Calculated properties

[PET-MAD-S 1.6 (machine-learned potential)] trigonal GaAl5N4P2 (P3m1, No. 156), Ge-for-P substitution (next to 4 Al), on 1 of 8 sublattice sites: ΔE_sub = 1.72 eV